U$_2$BaCs$_2$Se$_7$ (I4/mmm, #139) | r2SCAN+rVV10 | distance to the next valence band of its spin 0.00 eV
CrSrO$_3$ (P2$_1$/m, #11) | r2SCAN+U | distance to the next valence band of its spin 0.00 eV
Zn3CoAl8O16 (P-4m2) | r2SCAN+U | distance to the next valence band of its spin 0.00 eV
Mn$_4$O$_9$P$_2$ (P2$_1$/c, #14) | r2SCAN+U | distance to the next valence band of its spin 0.00 eV
U$_3$FeNa$_4$N$_8$ (C2/m, #12) | r2SCAN | distance to the next valence band of its spin 0.19 eV
GaSnMoO6 (P42nm) | r2SCAN+U | distance to the next valence band of its spin 0.49 eV
CuGdCaSeS$_2$ (Cmcm, #63) | r2SCAN | distance to the next valence band of its spin 0.00 eV
Mg4MnSe5 (I-4) | r2SCAN+rVV10 | distance to the next valence band of its spin 0.01 eV
Ra2Fe(HP2O7)(P2O7) (P1) | r2SCAN+U | distance to the next valence band of its spin 0.03 eV
VMg$_3$O$_4$ (Pm$\bar{3}$m, #221) | r2SCAN+U | distance to the next valence band of its spin 0.00 eV
Ba3MgRu2O9 (P63/mmc) | r2SCAN | distance to the next valence band of its spin 0.00 eV
Mn$_3$LiF$_7$ (Cmcm, #63) | r2SCAN+U | distance to the next valence band of its spin 0.00 eV
MnZnMg$_2$O$_4$ (I$\bar{4}$2m, #121) | r2SCAN+U | distance to the next valence band of its spin 0.00 eV
CrAl$_3$O$_6$ (R3, #146) | r2SCAN+U | distance to the next valence band of its spin 0.02 eV
PuLiRbTe$_3$ (Cmcm, #63) | r2SCAN+rVV10 | distance to the next valence band of its spin 0.01 eV
IrSrSiO$_6$ (P312, #149) | r2SCAN | distance to the next valence band of its spin 0.16 eV